At the r2SCAN level, Al(SeO4)F in C2/c shows a 3p orbital population per Al atom (occupied states) of 0.7, an Al 3p-band center vs. VBM (occupied states) of -5.34 eV, a 4p orbital population per Se atom (occupied states) of 1.4, a Se 4p-band center vs. VBM (occupied states) of -5.76 eV, a 2p orbital population per O atom (occupied states) of 4.9 and an O 2p-band center vs. VBM (occupied states) of -2.44 eV.

At the r2SCAN+U level, Na4CoTeO6 in P2/c, #13 shows a 3d orbital population per Co atom (occupied states) of 7.2, a Co 3d-band center vs. VBM (occupied states) of -2.33 eV, a 5s orbital population per Te atom (occupied states) of 0.7, a Te 5s-band center vs. VBM (occupied states) of -9.36 eV, a 5p orbital population per Te atom (occupied states) of 1.3 and a Te 5p-band center vs. VBM (occupied states) of -5.38 eV.

According to r2SCAN, GdScO3 (gadolinium scandate) in R-3c, #167 has a 2p orbital population per O atom (occupied states) of 4.9 and an O 2p-band center vs. VBM (occupied states) of -1.88 eV.

At the r2SCAN level, V6IrGa in Pm-3, #200 shows a 4p orbital population per Ga atom (occupied states) of 2.7 and a band center ε_4p − EF of occupied Ga states of -3.16 eV.

According to r2SCAN, LaZrF7 in P21, #4 has a 5d orbital population per La atom (occupied states) of 0.8, a La 5d-band center vs. VBM (occupied states) of -1.99 eV, a 4f orbital population per La atom (occupied states) of 0.2, a La 4f-band center vs. VBM (occupied states) of -1.24 eV, a 4d orbital population per Zr atom (occupied states) of 1.5 and a Zr 4d-band center vs. VBM (occupied states) of -2.54 eV.

According to r2SCAN, HfCoGa2 in I4mm, #107 has a 4p orbital population per Ga atom (occupied states) of 2.3 and a band center ε_4p − EF of occupied Ga states of -3.64 eV.

According to r2SCAN, Ti6Ge2Sb in P-62m, #189 has a 5s orbital population per Sb atom (occupied states) of 1.5, a band center ε_5s − EF of occupied Sb states of -10.75 eV, a 5p orbital population per Sb atom (occupied states) of 3.7 and a band center ε_5p − EF of occupied Sb states of -4.06 eV.

At the r2SCAN+rVV10 level, RbRh2BiSb in I4mm shows a 4p orbital population per Rb atom (occupied states) of 6.0, a band center ε_4p − EF of occupied Rb states of -12.76 eV, a 4d orbital population per Rh atom (occupied states) of 8.4, a band center ε_4d − EF of occupied Rh states of -2.88 eV, a 6s orbital population per Bi atom (occupied states) of 1.7 and a band center ε_6s − EF of occupied Bi states of -11.60 eV.

According to r2SCAN, Sc2Zr2Co2In5 in P2/m, #10 has a 5s orbital population per In atom (occupied states) of 1.1, a band center ε_5s − EF of occupied In states of -5.76 eV, a 5p orbital population per In atom (occupied states) of 2.2 and a band center ε_5p − EF of occupied In states of -2.75 eV.

At the r2SCAN+rVV10 level, C14H19N2O2 in Cc, #9 shows a 2p orbital population per C atom (occupied states) of 2.8, a C 2p-band center vs. VBM (occupied states) of -5.64 eV, a 1s orbital population per H atom (occupied states) of 0.6, a H 1s-band center vs. VBM (occupied states) of -5.86 eV, a 2p orbital population per O atom (occupied states) of 4.6 and an O 2p-band center vs. VBM (occupied states) of -4.04 eV.

At the r2SCAN+rVV10 level, Zr2BiSb in P63/mmc, #194 shows a 5s orbital population per Sb atom (occupied states) of 1.5, a band center ε_5s − EF of occupied Sb states of -10.34 eV, a 5p orbital population per Sb atom (occupied states) of 3.7 and a band center ε_5p − EF of occupied Sb states of -3.68 eV.

At the r2SCAN level, SrMg2Ag2 in I4/mmm shows a 4d orbital population per Ag atom (occupied states) of 9.9 and a band center ε_4d − EF of occupied Ag states of -5.21 eV.

According to r2SCAN, LaCoGa2 in Cmcm, #63 has a 5d orbital population per La atom (occupied states) of 2.2, a band center ε_5d − EF of occupied La states of -2.68 eV, a 4f orbital population per La atom (occupied states) of 0.2, a band center ε_4f − EF of occupied La states of -1.52 eV, a 3d orbital population per Co atom (occupied states) of 8.0 and a band center ε_3d − EF of occupied Co states of -1.55 eV.

According to r2SCAN, Ca2Rh4PtSb3 in P-4m2, #115 has a 5p orbital population per Sb atom (occupied states) of 3.5 and a band center ε_5p − EF of occupied Sb states of -4.09 eV.

According to r2SCAN, BaCu3P3 in Pm-3n has a 5p orbital population per Ba atom (occupied states) of 6.0, a band center ε_5p − EF of occupied Ba states of -13.35 eV, a 3d orbital population per Cu atom (occupied states) of 9.6, a band center ε_3d − EF of occupied Cu states of -3.63 eV, a 3p orbital population per P atom (occupied states) of 4.2 and a band center ε_3p − EF of occupied P states of -3.17 eV.

According to r2SCAN, Cs2K2B10O17 in C2/c, #15 has a 5p orbital population per Cs atom (occupied states) of 5.9, a Cs 5p-band center vs. VBM (occupied states) of -6.67 eV, a 3p orbital population per K atom (occupied states) of 6.0, a K 3p-band center vs. VBM (occupied states) of -11.09 eV, a 2p orbital population per B atom (occupied states) of 1.1 and a B 2p-band center vs. VBM (occupied states) of -5.22 eV.

According to r2SCAN, Ca3Cu7Ge4 in Imm2, #44 has a 3d orbital population per Cu atom (occupied states) of 9.8, a band center ε_3d − EF of occupied Cu states of -3.10 eV, a 4s orbital population per Ge atom (occupied states) of 1.6, a band center ε_4s − EF of occupied Ge states of -8.69 eV, a 4p orbital population per Ge atom (occupied states) of 3.6 and a band center ε_4p − EF of occupied Ge states of -2.97 eV.

At the r2SCAN level, YSc5In6 in Immm shows a 5p orbital population per In atom (occupied states) of 2.4 and a band center ε_5p − EF of occupied In states of -2.48 eV.

At the r2SCAN level, Ba3YBi2O9 in P-3m1, #164 shows a 5p orbital population per Ba atom (occupied states) of 5.9, a band center ε_5p − EF of occupied Ba states of -12.71 eV, a 4d orbital population per Y atom (occupied states) of 1.3, a band center ε_4d − EF of occupied Y states of -3.82 eV, a 6s orbital population per Bi atom (occupied states) of 1.1 and a band center ε_6s − EF of occupied Bi states of -9.66 eV.

At the r2SCAN+rVV10 level, HgCd3S4 in P-43m shows a 5d orbital population per Hg atom (occupied states) of 10, a Hg 5d-band center vs. VBM (occupied states) of -6.09 eV, a 4d orbital population per Cd atom (occupied states) of 10, a Cd 4d-band center vs. VBM (occupied states) of -7.70 eV, a 3p orbital population per S atom (occupied states) of 5.2 and a S 3p-band center vs. VBM (occupied states) of -2.18 eV.

According to r2SCAN, CrPd9Ga2 in P4/mmm, #123 has a 4p orbital population per Ga atom (occupied states) of 1.9 and a band center ε_4p − EF of occupied Ga states of -3.89 eV.

At the r2SCAN+rVV10 level, Rb2BaZn2S4 in C2/m shows a 3p orbital population per S atom (occupied states) of 5.3 and a S 3p-band center vs. VBM (occupied states) of -1.65 eV.

According to r2SCAN+rVV10, AcSbOS2 in P4/nmm, #129 has a 6d orbital population per Ac atom (occupied states) of 1.2, an Ac 6d-band center vs. VBM (occupied states) of -2.70 eV, a 5f orbital population per Ac atom (occupied states) of 0.4, an Ac 5f-band center vs. VBM (occupied states) of -2.05 eV, a 5s orbital population per Sb atom (occupied states) of 1.9 and a Sb 5s-band center vs. VBM (occupied states) of -8.57 eV.

According to r2SCAN+rVV10, Ag3AuTe2 in P-1 has a 5p orbital population per Te atom (occupied states) of 4.6 and a band center ε_5p − EF of occupied Te states of -2.84 eV.

At the r2SCAN level, TlZn(SO4)Cl in P21/c, #14 shows a 3p orbital population per S atom (occupied states) of 1.2, a S 3p-band center vs. VBM (occupied states) of -6.53 eV, a 3p orbital population per Cl atom (occupied states) of 5.6, a Cl 3p-band center vs. VBM (occupied states) of -1.48 eV, a 2p orbital population per O atom (occupied states) of 4.9 and an O 2p-band center vs. VBM (occupied states) of -3.30 eV.

At the r2SCAN level, ScMg3Zr3 in P63/m shows a 3d orbital population per Sc atom (occupied states) of 1.8, a band center ε_3d − EF of occupied Sc states of -1.09 eV, a 4d orbital population per Zr atom (occupied states) of 3.4 and a band center ε_4d − EF of occupied Zr states of -1.08 eV.

According to r2SCAN, V2Pt9Al in P4/mmm, #123 has a 3d orbital population per V atom (occupied states) of 3.7, a band center ε_3d − EF of occupied V states of -2.44 eV, a 5d orbital population per Pt atom (occupied states) of 8.9, a band center ε_5d − EF of occupied Pt states of -3.88 eV, a 3p orbital population per Al atom (occupied states) of 2.1 and a band center ε_3p − EF of occupied Al states of -5.15 eV.

At the r2SCAN+rVV10 level, MgMoTeO6 in P21212 shows a 2p orbital population per O atom (occupied states) of 4.9 and an O 2p-band center vs. VBM (occupied states) of -2.57 eV.

According to r2SCAN, DySnGe in Cmcm, #63 has a 5d orbital population per Dy atom (occupied states) of 2.2, a band center ε_5d − EF of occupied Dy states of -2.26 eV, a 5s orbital population per Sn atom (occupied states) of 1.4, a band center ε_5s − EF of occupied Sn states of -7.22 eV, a 5p orbital population per Sn atom (occupied states) of 2.6 and a band center ε_5p − EF of occupied Sn states of -2.74 eV.

According to r2SCAN, SrPdAuGe2 in I-4m2, #119 has a 4d orbital population per Pd atom (occupied states) of 9.4, a band center ε_4d − EF of occupied Pd states of -3.10 eV, a 5d orbital population per Au atom (occupied states) of 9.6, a band center ε_5d − EF of occupied Au states of -5.18 eV, a 4s orbital population per Ge atom (occupied states) of 1.6 and a band center ε_4s − EF of occupied Ge states of -8.77 eV.

According to r2SCAN, CuRhSnS4 in Imma, #74 has a 5p orbital population per Sn atom (occupied states) of 1.9, a 3p orbital population per S atom (occupied states) of 4.6 and a S 3p-band center vs. VBM (occupied states) of -3.61 eV.

According to r2SCAN, HfZn2Sn in P4/mmm has a 5p orbital population per Sn atom (occupied states) of 3.3 and a band center ε_5p − EF of occupied Sn states of -4.14 eV.